DFT results

HISS predicts that O vacancy with added S near the amorphous Al2O3/amorphous InGaZnO4 interface (in the amorphous InGaZnO4, 6.4 Å away from interface 1) (remark: one site in one model; one charge is only metastable; the glass itself may hold the carrier; its depth differs with its charge; the same calculation in HSE06 missed its lab check) has a (+2/+1) charge transition level above the a-InGaZnO4 VBM of 3.76 eV.

TASK gives near-interfacial V_O in model 2 of an amorphous SiO2/InGaZnO4 bilayer, both layers amorphous (in the amorphous InGaZnO4, 3.4 Å away from interface 2) (remark: one site in one model; includes a wider rearrangement of the stack; a lower structure may be missing; the same calculation in HSE06 missed its lab check) a (+2/0) charge transition level above the a-InGaZnO4 VBM of 1.36 eV.